First-principles data

When tetragonal Cs4Cu3AgPo4 [#121] is calculated with hybrid DFT (HSE06) (remark: doubtful: it includes the strain energy of another functional's geometry), the energy of mixing ΔE_mix (reference states: CsAgPo and CsCuPo, both in space group P4/nmm) is 5.074 meV/atom.
When tetragonal Cs2CuAgPo2 [#115] is calculated with rVV10 (remark: doubtful: it includes the strain energy of another functional's geometry), the energy of mixing ΔE_mix (reference states: CsAgPo and CsCuPo, both in space group P4/nmm) is 16.25 meV/atom.